DFT results

* LuTlS$_{2}$ [R$\bar{3}$m], substitutional In impurity at the Tl site (InTl), on 1 of 7 sublattice sites: DD-RSH-CAM computed width of the largest electronic gap close to E$_{F}$ 1.867 eV, computed energy of the lowest unoccupied state relative to the highest occupied state 1.867 eV
* ordered In$_{0.4}$Al$_{0.6}$As$_{0.4}$Sb$_{0.6}$ [Cm], substitutional Sn impurity at the As site (SnAs) (next to 1 Al and 3 In), on 1 of 6 sublattice sites: DFT-HSE06 computed width of the largest electronic gap close to E$_{F}$ 0.682 eV, computed energy of the lowest unoccupied state relative to the highest occupied state 0.000 eV
* ordered MoS$_{1.25}$Te$_{0.75}$ [Pm]: DD-PBE0 computed width of the largest electronic gap close to E$_{F}$ 0.888 eV, computed energy of the lowest unoccupied state relative to the highest occupied state 0.888 eV
* Cs$_{2}$SeS$_{2}$ [Cmc2$_{1}$], substitutional Cl impurity at the S site (ClS), on 1 of 12 sublattice sites: DFT-HSE06 computed width of the largest electronic gap close to E$_{F}$ 1.168 eV, computed energy of the lowest unoccupied state relative to the highest occupied state 1.168 eV, total spin magnetic moment of the cell 1 Bohr magnetons, max. atomic spin moment m$_{s}$ 0.283 Bohr magnetons
* Cd2ZnSeTe2 [I-4m2]: DFT-r2SCAN computed width of the largest electronic gap close to E$_{F}$ 1.083 eV, computed energy of the lowest unoccupied state relative to the highest occupied state 1.083 eV
* SrSc$_{2}$O$_{4}$ [Fd$\bar{3}$m], substitutional Cd impurity at the Sc site (CdSc), on 1 of 8 sublattice sites: DFT-HSE06 computed width of the largest electronic gap close to E$_{F}$ 4.163 eV, total spin magnetic moment of the cell 1 Bohr magnetons, max. atomic spin moment m$_{s}$ 0.174 Bohr magnetons
* Cs$_{3}$PdH$_{5}$ [P4/mbm], neutral interstitial Cu atom (Cu$_{i}$), 36-atom supercell: B3PW91 computed width of the largest electronic gap close to E$_{F}$ 2.302 eV, total spin magnetic moment of the cell 1 Bohr magnetons, max. atomic spin moment m$_{s}$ 0.203 Bohr magnetons
* NaAgF$_{6}$ [R$\bar{3}$], substitutional Mg impurity at the Na site (MgNa), on 1 of 4 sublattice sites: B1WC computed width of the largest electronic gap close to E$_{F}$ 1.462 eV, computed energy of the lowest unoccupied state relative to the highest occupied state 0.309 eV, total spin magnetic moment of the cell 1 Bohr magnetons, max. atomic spin moment m$_{s}$ 0.149 Bohr magnetons